DFT results

We ran r2SCAN with HSE06 band edges + a hydrogenic model with r2SCAN's band mass on a sulfur atom occupying an arsenic lattice site in AlAs (remark: this method missed its lab check) and found that its donor level (+/0) above Ev is 2.05 eV and its donor level (+/0) below Ec is 0.04 eV.
We ran dielectric-dependent range-separated hybrid r2SCAN on CO on Se's site in free-standing monolayer 2H-WSe2 (remark: such values missed their lab check) and found that its double acceptor level (-/2-) above Ev is 2.67 eV, its double acceptor level (-/2-) below Ec is -0.09 eV and its ε(-1/-2) − E_vac is -3.10 eV.
When an interstitial titanium atom in AlIn3As4 (P-43m) (atomically ordered alloy) is calculated with r2SCAN+rVV10 with HSE06 band edges (remark: a lower state may be missing; spin-orbit coupling matters here, and is left out; less sure for a partly filled d or f shell; a charge may not be stable), the triple donor level (3+/2+) above Ev is 0.50 eV, the triple donor level (3+/2+) below Ec is 0.54 eV, the double donor level (2+/+) above Ev is 0.68 eV and the double donor level (2+/+) below Ec is 0.36 eV.
When a vacancy of N next to a vacancy of Si in β-Si3N4 (P63/m) (on the N site with 3 Si neighbours at a mean 1.73 Å, net spin 2 μB at charge +1 and 1 μB at charge 0) is calculated with r²SCAN (remark: this method missed its lab check), the donor level (+/0) above Ev is 0.42 eV and the donor level (+/0) below Ec is 4.57 eV.
We ran DD-RSH-CAM on an indium atom occupying an yttrium lattice site in YAG (Al5Y3O12) (Ia-3d) (remark: a charge may not be stable; the carriers may be the host's own; the host's gap may be too wide) and found that its double donor level (2+/+) above Ev is 1.60 eV and its double donor level (2+/+) below Ec is 6.49 eV.
When Tc on Hf's site in monoclinic HfO2 (P21/c) (net spin 1 μB at charge +2 and 2 μB at charge +1) is calculated with HSE, the double donor level (2+/+) above Ev is 1.03 eV and the double donor level (2+/+) below Ec is 4.69 eV.
When the titanium-vacancy pair (Ti_{Si}–Vac_{C}) in 4H-SiC (hk pair with h on the C sublattice and k on the Si sublattice, net magnetic moment 0 μB when the charge is +2 and 1 μB when it is +1) is calculated with HISS (remark: this method missed its lab check), the double donor level (2+/+) above Ev is 1.14 eV and the double donor level (2+/+) below Ec is 2.55 eV.
When an erbium atom occupying a zinc lattice site in ZnO is calculated with HSE06 + a hydrogenic model with r2SCAN's band mass (remark: the host's gap may be too narrow; this method missed its lab check; 4f levels left out), the donor level (+/0) above Ev is 2.51 eV and the donor level (+/0) below Ec is 0.03 eV.
We ran HSE on H adatom on freestanding monolayer 1T-SnSe2 (remark: a shallow level, mostly set by the cell's size; depends on the cell's size; such values missed their lab check) and found that its donor level (+/0) above Ev is 1.17 eV, its donor level (+/0) below Ec is 0.35 eV and its ε(+1/0) − E_vac is -5.41 eV.
When H adatom on freestanding monolayer 1T-HfSe2 is calculated with HSE (remark: the same atoms are lower as another defect; such values missed their lab check), the transition level (+/-) above Ev is 1.09 eV, the transition level (+/-) below Ec is 0.28 eV and the ε(+1/-1) − E_vac is -5.05 eV.
We ran rev-vdW-DF2 on Cl-for-Te substitution in a freestanding monolayer of GaTe (remark: such values missed their lab check) and found that its donor level (+/0) above Ev is 1.08 eV, its donor level (+/0) below Ec is 0.37 eV, its ε(+1/0) − E_vac is -4.42 eV, its acceptor level (0/-) above Ev is 1.23 eV, its acceptor level (0/-) below Ec is 0.22 eV and its ε(0/-1) − E_vac is -4.26 eV.
We ran r²SCAN on C on Ge's site next to interstitial H in diamond-cubic Ge (Fd-3m) (net spin 1 μB at charge 0 and 0 μB at charge -1, in a metastable form at charge 0) (remark: it has rearranged away from the named sites; one charge would lose its carrier to a band; depends on the cell's size; this method missed its lab check) and found that its acceptor level (0/-) above Ev is -0.03 eV and its acceptor level (0/-) below Ec is 0.48 eV.